DFT results

Crystal  Symmetry  Method  Remark  Highest phonon wavenumber at q = 0 (without LO–TO splitting) [cm⁻¹]
AgAuCd2Sb2  R3m  MACE-MPA-0 (machine-learned potential)  without LO-TO splitting  126